DFT results

We ran r2SCAN+SOC on the Au_{Mg} defect in ordered Mg0.25Hg0.75S (P-43m, No. 215) (1 of 4 replaced) and found that its substitution energy E_sub is 4.1 eV.

When Bi substituting for Sb in SrBeSbH (P3m1) (1 in 9) is calculated with r²SCAN, the substitution energy E_sub is 0.6 eV.

We ran r²SCAN on the H_{O} defect (site 1 of 3) in high-pressure uranic oxide (1 of 24 replaced) (remark: doubtful: it includes the strain energy of another functional's geometry) and found that its substitution energy E_sub is 3.6 eV.

We ran GGA-PBEsol on the La_{Hf} defect (site 2 of 2) in HfSnO4 (Pmmm, No. 47) (1 of 4 replaced) and found that its substitution energy E_sub is 4.1 eV.

When the Co_{Ni} defect (12-fold site) in Ni5InP (P4/mmm, No. 123) (1 of 20 replaced) is calculated with SOGGA, the substitution energy E_sub is 0.7 eV.

When Li substituting for Cu in PdCu4Sb (F-43m) (1 in 16) is calculated with PET-OMat-S (machine-learned potential), the substitution energy E_sub is -0.6 eV.

When the Nb_{Sc} defect in ScRhAu2 (P4/mmm, No. 123) (1 of 8 replaced) is calculated with GGA-PBEsol, the substitution energy E_sub is 2.7 eV.

When Ag substituting for Ca in Ca2Al2O5 (Ima2) (1 in 8) is calculated with SevenNet-0 (machine-learned potential), the substitution energy E_sub is 6.3 eV.

When the Ti_{Zr} defect (site 1 of 2) in ordered Hf0.2Zr0.8C (C2/m, No. 12) (1 of 12 replaced) is calculated with GGA-PBEsol, the substitution energy E_sub is 0.5 eV.

We ran r²SCAN on the Mn_{V} defect (site 4 of 4) in HfV8Mo3 (P3m1, No. 156) (1 of 24 replaced) and found that its substitution energy E_sub is 0.0 eV.

When the In_{Ni} defect in PdNiGe (P4/nmm, No. 129) (1 of 8 replaced) is calculated with HSE, the substitution energy E_sub is 3.1 eV.

We ran MS-PBEl on the Ag_{Ti} defect in B2 TiRu (Pm-3m, No. 221) (1 of 16 replaced) (remark: doubtful: it includes the strain energy of another functional's geometry) and found that its substitution energy E_sub is 3.0 eV.

We ran r2SCAN+rVV10 on Al substituting for V in VCo3 (Pm-3m) (1 in 8) and found that its substitution energy E_sub is -0.1 eV.

When the Mg_{Zr} defect in zirconium monosulfide (ZrS) (P4/nmm, No. 129) (1 of 16 replaced) is calculated with GGA-PBEsol (remark: doubtful), the substitution energy E_sub is 1.0 eV.

When the Na_{Ga} defect (site 1 of 2) in 3R-gallium monoselenide (1 of 14 replaced) is calculated with SevenNet-l3i5+D3(BJ) (machine-learned potential), the substitution energy E_sub is 0.3 eV.

When the As_{Ga} defect in Ga2S2Te (I41md, No. 109) (1 of 12 replaced) is calculated with GGA-PBEsol, the substitution energy E_sub is 2.3 eV.

We ran r2SCAN+rVV10 on the Ge_{Ni} defect in ilmenite-type nickel titanium trioxide (1 of 8 replaced) (remark: not the ground state) and found that its substitution energy E_sub is 1.3 eV.

We ran HSE on the As_{N} defect (next to 1 Hf, 4 Nb and 1 Ti) in HfTi2NbN4 (P4mm, No. 99) (1 of 16 replaced) and found that its substitution energy E_sub is 3.7 eV.

When Ge substituting for As (site 2 of 2) in In4P2AsSb (Cm) (1 in 6) is calculated with LDA (remark: doubtful: it includes the strain energy of another functional's geometry), the substitution energy E_sub is 0.9 eV.

When the Ta_{Nb} defect (site 3 of 3) in Nb7Au (P4/mmm, No. 123) (1 of 28 replaced) is calculated with PET-MAD-S 1.6 (machine-learned potential), the substitution energy E_sub is 0.0 eV.

We ran HSE on the P_{Sb} defect (site 2 of 3) in hexagonal Sb2Te (P-3m1, No. 164) (1 of 24 replaced) (remark: doubtful: it includes the strain energy of another functional's geometry) and found that its substitution energy E_sub is 0.9 eV.

We ran LDA on La substituting for Ba in BaIrGa6 (P4/mmm) (1 in 4) and found that its substitution energy E_sub is -0.6 eV.

When the Mg_{In} defect (site 2 of 3) in In5AlP6 (Pmm2, No. 25) (1 of 10 replaced) is calculated with GGA-PBEsol, the substitution energy E_sub is 0.2 eV.

When the Ti_{Nb} defect in Hf2NbC3 (P-3m1, No. 164) (1 of 4 replaced) is calculated with BEEF-vdW, the substitution energy E_sub is -0.4 eV.

When the Zr_{Sb} defect (next to 6 Se) in Sb2Se2Te (R3m, No. 160) (1 of 14 replaced) is calculated with r2SCAN+rVV10+SOC, the substitution energy E_sub is -3.0 eV.

We ran LDA on the Se_{Si} defect in HP3-silicon(IV) sulfide (1 of 8 replaced) and found that its substitution energy E_sub is 3.8 eV.

When the Ge_{Sb} defect in LiCa3SbO6 (R-3c, No. 167) (1 of 4 replaced) is calculated with GGA-PBEsol, the substitution energy E_sub is 1.0 eV.

We ran r2SCAN+rVV10 on the Li_{Zn} defect (next to 1 Pd and 2 Zn) in Ba3Pd2Zn4 (C2/m, No. 12) (1 of 12 replaced) (remark: doubtful: it includes the strain energy of another functional's geometry) and found that its substitution energy E_sub is 0.4 eV.

When As substituting for Sb (site 6 of 8) in In2Ga3Al3Sb8 (P1) (1 in 16) is calculated with MACE-MPA-0 (machine-learned potential), the substitution energy E_sub is -0.2 eV.

We ran SevenNet-l3i5 (machine-learned potential) on the N_{B} defect in ThRh2B2C (I4/mmm, No. 139) (1 of 10 replaced) and found that its substitution energy E_sub is 1.6 eV.

We ran GGA-PBEsol on the Se_{P} defect (site 1 of 8) in Ga3Al3B2P8 (R3m, No. 160) (1 of 24 replaced) and found that its substitution energy E_sub is 0.4 eV.

We ran HSE on Zr substituting for V (site 2 of 2) in V4InC2Sb (P-6m2) (1 in 16) and found that its substitution energy E_sub is -0.5 eV.